formula; space group; case; theory; result
Cs2TlSbI6; C2/m, monoclinic; -; r2SCAN+rVV10; atomic volume 47.4 Å3/atom
MgPtO3; R-3, rhombohedral; temperature: 300, grain: 20; Boltzmann equation in PET-MAD, on a structure that the potential relaxed and DFT didn't; "Tr(κL)/3 at room temperature (BTE, ML interatomic potential) 18.76 W/m-K; κph at room temperature along the most thermally conductive direction, from the BTE using a machine learning potential (MLP) 21.74 W/m-K; Boltzmann-transport lattice thermal conductivity κl along the poorest-conducting direction at room temperature from a machine-learned force field 12.81 W/m-K; ratio of largest to smallest principal lattice thermal conductivity at room temperature from the phonon Boltzmann equation with a machine-learnt potential 1.70; orientation-averaged phonon thermal conductivity at room temperature excluding phonon-isotope scattering (BTE with MLIP force constants) 18.94 W/m-K; average phonon linewidth as a percentage of frequency at room temperature from a BTE calculation with a machine learning potential (MLP) 1.0 %"
Li2PdAl; F-43m; -; r²SCAN; phonon-limited resistivity at room temperature along the most conductive direction (r2SCAN) 7.62 micro-ohm cm
Sr2LaN2; P-3m1, trigonal; -; r²SCAN; formation energy per atom -1.01 eV atom⁻¹
CaAgBr3; R3c, rhombohedral; -; r2SCAN+rVV10; magnetic moment 0.00 μB/atom
Ba2OI2; Ibam; -; r²SCAN; "highest Γ-point phonon frequency without LO–TO splitting 384 cm⁻¹; position of the strongest Raman peak between 120 and 400 cm⁻¹ 238 cm⁻¹; Raman scattering efficiency of the strongest peak in the 120–400 cm⁻¹ range 131.2 10⁻⁹ per cm and steradian; total Raman scattering efficiency in the 120–400 cm⁻¹ range (excluding LO modes) 303.8 10⁻⁹ per cm and steradian; fraction of the full spectrum's integrated Raman intensity due to the strongest line from 120 to 400 cm⁻¹ 33 %"
LiSbSe2; Cm, monoclinic; -; HSE; calculated minimum direct band gap 0.39 eV
SrN2; I4/mmm; -; r²SCAN; "energy width ΔE of the transparent range above the lowest plasmon resonance 0.54 eV; width of the hyperbolic energy window 0.29 eV; C* value in CIELAB colour space 5; perceptual lightness L* 96; red–green coordinate a* -1; b* (yellowness/blueness) 5"